Computed values

| Formula | Symmetry | Case | Theory | Remark | Result |
|---|---|---|---|---|---|
| Mn₅FeAl₃ | Fmm2 | - | DFT-r2SCAN | doubtful: a missing or small moment may come from starting with too little spin, or none | bulk modulus K 225 GPa |
| GeBi₂Te₄ | R3̄m | -1.5% uniaxial strain along [0001] | r2SCAN+rVV10 | - | strain energy 0.732 meV atom⁻¹; σ_uniaxial (tensile > 0) -0.482 GPa |
| TiRu2RhAl2 | Cmmm | - | DFT-PBEsol | - | volume per atom 13.5 Å³/atom |
| Ti₂W₂C₃ | C2/m | - | DFT-PBEsol | - | volume per atom 11.0 Å³/atom |
| Ir₅Pt | Cmmm | - | HSE12s | - | Debye temperature from elastic constants 427.0 K |
| CaBrF | F-43m | - | DFT (LDA) | - | highest zone-center phonon frequency of the computed cell 250.9 1/cm |
| Ti₂CuAl₃ | R3̄m | +1.5% biaxial strain in the (11-20) plane | r2SCAN+D3(BJ) | - | magnetic moment per atom 0.31 μB per atom |
| TiMo₂ | Cmcm | - | DFT-HSE06 | doubtful: it includes the strain energy of another functional's geometry | enthalpy of formation -0.09 eV/atom |
| ZrAu | P4/nmm | - | DFT-HSE06 | - | mean density of states in a window of roughly ±0.2 eV centred on E_F 0.424 states/eV per atom; mean carrier speed at the Fermi energy 5.542 10⁵ m/s |
| NaLuP₂O₆ | R3 | - | r2SCAN+D3(BJ)-ATM | - | lowest zone-center optical phonon frequency (negative if imaginary) 106.2 1/cm; average high-frequency dielectric constant 3.590; static refractive index n(0) averaged over directions 1.895 |
| BaAlCu₂ | R3m | - | DFT-PBEsol | - | mean density of states in a window of roughly ±0.2 eV centred on E_F 0.721 states/eV per atom; mean carrier speed at the Fermi energy 4.487 10⁵ m/s; C11 113.8 GPa; C12 41.60 GPa; C13 18.86 GPa; C33 84.05 GPa |
| SnC3Si6 | Cm | - | DFT-PBEsol | - | enthalpy of formation 0.31 eV/atom |